Calculated properties

Task: estimate the DFT-PBEsol result for the (001) surface of EuIrSn2 in Cmcm (7.5 Å film).
Answer: surface energy per unit area 1.11 J/m2